Computed values

| Formula | Case | Method | Remark | Result |
|---|---|---|---|---|
| adsorbate-free amorphous HfO2 | reaction C4H9S* → C4H8 + S* + H* at a full inhibitor layer of butanethiol (bound by BuSH → C4H9S* + H*; 0.8 per nm²), 1.19 nm² cell | transition-state theory on r2SCAN+rVV10 | this method missed its lab check on layers' densities and losses; one patch of a glass that a learned potential made | log10 k in s⁻¹ for the product desorption step at 250 °C 11.7 |
| clean (111) facet of Cu | reaction Ru(chd)(CO)3 → Ru(CO)3* + chd* (Ru(chd)(CO)3 = tricarbonyl(1,3-cyclohexadiene)ruthenium) at a full inhibitor layer of acetylacetone (enol) (bound by Hacac → C5H7O2* + ½ H2; 2.7 per nm²), less one molecule per cell,, 1.48 nm² cell | rev-vdW-DF2//r2SCAN+rVV10 | not checked against measurements; a higher saddle may lie on the way; the inhibitors move aside, over an unknown barrier | ΔE‡ relative to the separated reactants -0.31 eV; reaction barrier from the adsorbed state 0.45 eV; ΔE_TS, inhibited minus uninhibited surface, each at its best site 0.21 eV |
| clean (0001) facet of Ru | reaction [C5H6O2]H* + Ru(acac)2(CO)2 → [C5H6O2]Ru(acac)(CO)2* + Hacac (Ru(acac)2(CO)2 = bis(acetylacetonato)dicarbonylruthenium) at a full inhibitor layer of acetylacetone (enol) (bound by Hacac → C5H7O2* + ½ H2; 2.5 per nm²), 1.57 nm² cell | r2SCAN+rVV10 | an unconfirmed saddle | transition-state H-O distance of the reacting pairs, shorter of the two 0.97 Å; larger reactive H-O separation at the transition state 2.31 Å; shortest of the 3 reacting Ru–O distances at the transition state 2.15 Å; transition-state Ru···O separation, maximum of 3 reacting pairs 2.71 Å |
| β-phase Si3N4 (0001) facet with areal densities [Si-H] = 6.0 nm⁻² and [NH] = 6.0 nm⁻² | reaction Si-H* + HfCp(NMe2)3 → Si-NMe2* + HfH(C5H5)(NMe2)2 (HfCp(NMe2)3 = (cyclopentadienyl)tris(dimethylamido)hafnium), 1.50 nm² cell | r2SCAN+rVV10 | - | QTAIM charge of the reacting Si atom at the transition state 3.09 e; QTAIM charge of the reacting H atom at the transition state -0.58 e; QTAIM charge of the reacting Hf atom at the transition state 2.34 e; QTAIM charge of the reacting N atom at the transition state -1.40 e |
| methylated amorphous SiO2 (a model of SiOCH), with 2.8 Si-CH3 and 1.4 OH per nm², carrying the product of O-H* + Ru(EtCp)(NC4H4) → O-Ru(EtCp)* + pyrrole | H2 adsorbed, 1.45 nm² cell | transition-state theory on ωB97M-V//r2SCAN+rVV10 | not checked against measurements; one patch of a glass that a learned potential made; the reference surface relaxed to a lower form; the slab may have a lower form | Arrhenius parameter E_a of molecular desorption at 250 °C 0.49 eV; log10 of the rate coefficient for molecular desorption in s⁻¹ at 150 °C 9.4; log10 of the rate coefficient for molecular desorption in s⁻¹ at 250 °C 10.6; log10 of the rate coefficient for molecular desorption in s⁻¹ at 350 °C 11.3; log10 of the rate coefficient for molecular desorption in s⁻¹ at 450 °C 11.8 |
| clean (110) facet of W | tetrakis(dimethylamido)hafnium adsorbed on a full inhibitor layer of aniline (bound by aniline → C6H6N* + ½ H2; 2.7 per nm²), less one molecule per cell,, 1.48 nm² cell | r2SCAN+rVV10 | not checked against measurements | molecular adsorption energy, E(surface + molecule) − E(surface) − E(molecule) -1.08 eV |
| TiN(100) (clean surface) | (1,3-cyclohexadiene)(p-cymene)ruthenium adsorbed on a full inhibitor layer of acetic acid (bound by AcOH → C2H3O2* + ½ H2; 5.6 per nm²), less one molecule per cell,, 1.78 nm² cell | transition-state theory on rev-vdW-DF2//r2SCAN+rVV10 | not checked against measurements; with estimated vibrations | Arrhenius parameter E_a of molecular desorption at 250 °C 0.76 eV; log10 of the rate coefficient for molecular desorption in s⁻¹ at 150 °C 9.9; log10 of the rate coefficient for molecular desorption in s⁻¹ at 250 °C 11.6; log10 of the rate coefficient for molecular desorption in s⁻¹ at 350 °C 12.8 |
| a-Al2O3 surface covered with fluorine at 7.2 atoms/nm² | reaction Hf(NMe2)4 → Hf(NMe2)3* + NMe2* (Hf(NMe2)4 = tetrakis(dimethylamido)hafnium) at a full inhibitor layer of aniline (bound by aniline → aniline*; 0.9 per nm²), 1.11 nm² cell, gas at 10 Pa | transition-state theory on r2SCAN+rVV10 | not checked against measurements; from a constrained structure, not a true saddle; in the adsorbed product the ligand only bridges to the surface; no saddle was found; one patch of a glass that a learned potential made; the product can fall back, so it assumes a further step that takes 1 s; the slab has a lower form; with estimated vibrations | log10 of the site-normalised net rate (s⁻¹) at 150 °C, parallel reactions not considered 3.7; log10 of the site-normalised net rate (s⁻¹) at 250 °C, parallel reactions not considered 1.1; log10 of the site-normalised net rate (s⁻¹) at 350 °C, parallel reactions not considered -1.9 |
| Si(110) covered by a monolayer of hydrogen (one atom bound to each uppermost Si) | tricarbonyl(trimethylenemethane)ruthenium adsorbed, 1.25 nm² cell | transition-state theory on ωB97M-V//r2SCAN+rVV10 | not checked against measurements | log10 of the rate coefficient for molecular desorption in s⁻¹ at 150 °C 12.8 |
| a-MoO3 with 4.1 OH/nm² (Mo native oxide model) | reaction O-H* + MoO2Cl2 → O-MoO2Cl* + HCl at a full inhibitor layer of ethanol (bound by EtOH + OH* → C2H5O* + H2O; 3.4 per nm²), 1.46 nm² cell | optB88-vdW//r2SCAN+rVV10 | not checked against measurements; one patch of a glass that a learned potential made | reaction energy to the adsorbed products, relative to the separated reactants -0.10 eV |
| amorphous InGaZnO4 with 6.9 OH per nm² | reaction O-H* + Hf(MeCp)2Me(OMe) → O-Hf(MeCp)2Me* + MeOH (Hf(MeCp)2Me(OMe) = methoxo(methyl)bis(methylcyclopentadienyl)hafnium), 1.16 nm² cell, gas at 10 Pa | transition-state theory on HSE06-D3(BJ)//r2SCAN+rVV10 | not checked against measurements; one patch of a glass that a learned potential made; the slab has a lower form; with estimated vibrations | Arrhenius desorption energy E_des of the gaseous product, T = 250 °C 0.97 eV; log10 k in s⁻¹ for the product desorption step at 250 °C 7.8 |
| hydroxylated h-La2O3(0001) with 10.0 OH nm⁻² | reaction C6H6N* + H* → aniline at a full inhibitor layer of aniline (bound by aniline + OH* → C6H6N* + H2O; 3.3 per nm²), 1.20 nm² cell | transition-state theory on optB88-vdW//r2SCAN+rVV10 | r2SCAN+rVV10 missed its lab check on layers' densities and losses; other bonds change too; the slab has a lower form; the surface has many forms, and lower ones may exist | Arrhenius desorption energy E_des of the gaseous product, T = 250 °C 0.97 eV; log10 k in s⁻¹ for the product desorption step at 250 °C 8.6 |